First-principles data

- Hg6S2TeSe3 (P1): optB86b-vdW (remark: doubtful: it includes the strain energy of another functional's geometry) formation energy referenced to the Cc phases of Hg3SSe2 and Hg3STe2 2.651 meV per atom